Simulation summary

Task: estimate the r2SCAN with HSE06 band edges result for a vacancy on the O sublattice (V_{O}) in Al1 O3 Si1 (P-31m, #162) (in the growth that favours it most).
Answer: formation energy with the Fermi level at midgap 2.11 eV